At the PBEsol level, an Ag dopant on a Cu site in InCu4Mg [#216] (on 1 of 16 sublattice sites) shows a density of electronic states g(E) within roughly 0.4 eV on either side of the Fermi level of 0.394 states/eV per atom.
At the MACE-MPA-0 (machine-learned potential) level, Zn2BeMgTe4 [#156] shows an average volume per atom of 29.3 Å³ per atom.
At the vdW-DF-cx level, the (10-10) facet of Sn2IrLa6 [#189] (film thickness 7.3 Å) shows a work function Φ of 1.95 eV.
According to r2SCAN+SOC, Cd substituting for Al (next to 6 Al and 8 Ni) in PtNi2CuAl4 [P4mm] (1 in 16) has a density of electronic states g(E) within roughly 0.4 eV on either side of the Fermi level of 0.344 states/eV per atom.
At the LDA+U level, a sheet of NpSeO5 shows an EA of 4.78 eV.
According to PBEsol, a neutral Mo vacancy (site 2 of 5) in TaNbMo5P7 [P3m1] (42-atom cell, from the pure elements) has a formation energy E_f of 2.89 eV.
According to SCAN, ZnMg5Cd2Te8 [#38] (remark: doubtful: it includes the strain energy of another functional's geometry) has a formation energy per atom of -0.79 eV per atom.
At the r2SCAN level, the (11-20) surface of Ru3Rh3Co2 [R-3m] (6.6 Å film) shows a density of electronic states g(E) within roughly 0.2 eV on either side of the Fermi level of 1.158 states/eV per atom, a spin polarization around the Fermi energy of -10.56 % and a highest spin magnetic moment among all atomic sites of 2.146 μB.
According to HISS, the (110) surface of Fe4ZnGa [C2/m] (3.5 Å film) has a work function Φ of 3.47 eV.
According to HSE12s+SOC, the (100) surface of TaNbMo2 [Cmm2] (9.5 Å film) (remark: doubtful: it includes the strain energy of another functional's geometry) has a surface energy of 3.33 J/m2.
According to HSE06, the (001) facet of AlAg [#227] (film thickness 10.0 Å) has a calculated energy gap of 0.00 eV.
At the r2SCAN level, CdAgCuSiS2Te2 [#5] shows an average volume per atom of 24.9 Å³ per atom.
At the PBEsol level, a Co dopant on a Fe site in FeLaCa2O6 [#148] (on 1 of 4 sublattice sites) (remark: not the ground state) shows a net spin magnetisation per cell of 11 μB and a highest spin magnetic moment among all atomic sites of 2.298 μB.
At the PBEsol level, the (001) facet of Zn2Fe [#141] (film thickness 5.4 Å) shows a work function Φ of 4.53 eV.
At the HSE12 level, the (0001) surface of NbGe2 [P6422] (6.8 Å film) (remark: doubtful: it includes the strain energy of another functional's geometry) shows a surface energy of 2.17 J/m2.
According to MS1, NbTa4TiGe3 [#146] has an average volume per atom of 17.6 Å³ per atom.